Simulation summary

- AgAlSiTeSe3 (P1): MACE-MPA-0 (machine-learned potential) bulk modulus 33 GPa
- Ta2Co3Sn (P63/mmc), (10-10) surface, 12.9 Å film: r2SCAN work function 4.46 eV